Simulation summary

ordered ScTa₀.₅Nb₀.₅Ge(001) (space group P4̄m2), 7.4-Å-thick slab
functional: vdW-DF-C09
workfunction: 2.14 eV

ordered W₀.₂₅Mo₀.₇₅ (space group P2/m), Nᵢ[0] center, 32-atom simulation cell
functional: r2SCAN meta-GGA
maximum host-atom displacement: 0.344 Å

Nb₄W₂C₅ (space group C2), N(C) center (site 4 of 5), 1/15 substitution
functional: DFT (PBEsol)
density of states N(E) averaged over approximately EF ± 0.4 eV: 0.406 states/eV per atom

Cd5S4Se (space group I-4), (100) surface, 18.6 Å film
functional: DFT (PBEsol)
E_surf: 0.76 J m-2

BeAg2I4 (space group I-42m)
functional: DFT (PBEsol)
formation energy from the elements: -0.53 eV/atom

CdGeTeO₆ (space group P312), N(O) center, 1/18 substitution
functional: r2SCAN meta-GGA
net μ_spin per cell: 1 Bohr magnetons
maximum local spin moment: 0.738 Bohr magnetons

HfAuAl (space group F-43m), Zn substituting for Al, 1 in 16
functional: HSE06 hybrid DFT
calculated maximum bandgap in the neighbourhood of the Fermi energy: 0.862 eV
calculated occupied-unoccupied gap: 0.000 eV

ordered GaP₀.₂As₀.₆Sb₀.₂ (space group R3m)
functional: PET-OMat-S (machine-learned potential)
compression modulus: 57 GPa